First-principles data

Calculations on the (001) Nb₈Pd surface (Fmmm, No. 69) (film 6.9 angstroms in thickness) with DFT (r2SCAN) yield a work function of 4.65 eV.
With HISS, we obtain for the (001) RuRh₂ surface (I4/mmm, No. 139) (film 17.0 angstroms in thickness) a work function of 4.75 eV.
With hybrid DFT (HSE06), we obtain for a slab cut parallel to the (110) plane of Pd₂AuBi (thickness of about 9 Å, with substitution of the outermost Au by Pt) a work function of 4.71 eV.
With vdW-DF3-opt1, we obtain for the (100) NbPd₇ surface (I4/mmm, No. 139) (film 7.8 angstroms in thickness) a work function of 5.11 eV.
Calculations on the (010) CdZnO₂ surface (Cmc2₁, No. 36) (film 19.0 angstroms in thickness) with DFT (PBEsol) yield a work function of 5.50 eV.
With hybrid DFT (HSE06), we obtain for the (101̄0) IrRhPd surface (P3̄m1, No. 164) (film 7.0 angstroms in thickness) a work function of 5.01 eV.
Calculations on the (110) Co₂AlSi surface (Fm3̄m, No. 225) (film 5.9 angstroms in thickness) with DFT (PBEsol) yield a work function of 4.94 eV.
Calculations on a sheet of Nb3Se2 with mBEEF yield a work function of 4.26 eV.
Calculations on the (010) surface of Sr4RhAg (C2/c) (14.4 Å film) with hybrid DFT (HSE06) yield a work function of 2.60 eV.
With WC, we obtain for the (110) Zr₈N₃O₂ surface (C2/m, No. 12) (film 11.0 angstroms in thickness) a work function of 2.32 eV.
Calculations on the (110) RhCu₈ surface (I4/mmm, No. 139) (film 5.4 angstroms in thickness) with DFT (PBEsol) yield a work function of 4.70 eV.
With DFT (PBEsol), we obtain for a slab cut parallel to the (001) plane of AuBiTe (approximately 10 Å thick, indexed in the ordered unit cell, with In on the outermost Bi sites) a work function of 4.59 eV.
With r2SCAN+SOC, we obtain for the (110) Ti₃Rh₂Pd surface (P4/mmm, No. 123) (film 6.1 angstroms in thickness) a work function of 4.20 eV.
With TM, we obtain for a (10-11) film of Pt2PdIn4 (about 7 Å thick (on the ordered crystal's own axes), with Al for the outermost In) a work function of 4.46 eV.
Calculations on the (101) surface of Ta4CoAl (P4/mcc) (7.8 Å film) with mBEEF yield a work function of 4.34 eV.
Calculations on the (101) surface of Ta4MnSi (P4/mcc) (7.8 Å film) with DFT (PBEsol) yield a work function of 4.32 eV.
Calculations on the (001) NbCoSi surface (P4/nmm, No. 129) (film 12.3 angstroms in thickness) with TM yield a work function of 3.37 eV.
Calculations on the (110) AgIn₄ surface (I4/m, No. 87) (film 9.8 angstroms in thickness) with mTASK (remark: doubtful: the cells may differ in a second way, such as a distortion that only some of them made, so their differences needn't come from the stated change) yield a work function of 3.55 eV.
With BLYP, we obtain for the (110) MgScRhPd surface (F4̄3m, No. 216) (film 8.9 angstroms in thickness) a work function of 3.26 eV.
With DFT (r2SCAN), we obtain for the (100) LaCoNiAs₂ surface (I4̄m2, No. 119) (film 8.1 angstroms in thickness) (remark: doubtful) a work function of 3.98 eV.
With AM05, we obtain for the (10-10) surface of MnCo (P-3m1) (6.3 Å film) (remark: doubtful) a work function of 4.49 eV.
With optB88-vdW, we obtain for the (111) L12 ScRh₃ surface (film 4.5 angstroms in thickness) (remark: doubtful) a work function of 4.73 eV.
With DFT (PBEsol), we obtain for a slab cut parallel to the (110) plane of PdCu₄Zn₅ (thickness of about 8 Å, with substitution of the outermost Zn by Al) a work function of 4.76 eV.
With r2SCAN+SOC, we obtain for the (112̄0) Zr₃TiAs₄ surface (P3m1, No. 156) (film 9.3 angstroms in thickness) a work function of 3.99 eV.
Calculations on the (110) RhAuGa₃ surface (C2/m, No. 12) (film 8.7 angstroms in thickness) with DFT (PBEsol) yield a work function of 4.66 eV.
With DFT (r2SCAN), we obtain for the (100) ZrAuGe₂ surface (P4/nmm, No. 129) (film 13.6 angstroms in thickness) a work function of 4.55 eV.
Calculations on the (110) PtHg surface (P4/mmm, No. 123) (film 4.2 angstroms in thickness) with DFT (PBEsol) yield a work function of 5.02 eV.
Calculations on the (110) SrCa₂Ga surface (P4/mmm, No. 123) (film 7.9 angstroms in thickness) with DFT (r2SCAN) yield a work function of 2.81 eV.
Calculations on the (110) TaNb₉ surface (P4/mmm, No. 123) (film 6.9 angstroms in thickness) with DFT (r2SCAN) yield a work function of 4.68 eV.
Calculations on the (010) surface of Pd4Te (Fdd2) (9.9 Å film) with vdW-DF-cx yield a work function of 4.54 eV.
Calculations on the (110) TiNb₂V surface (F4̄3m, No. 216) (film 4.5 angstroms in thickness) with DFT (PBEsol) yield a work function of 4.38 eV.
With optB88-vdW, we obtain for the (100) surface of In4SnTe5 (I4/mmm) (6.6 Å film) a work function of 4.65 eV.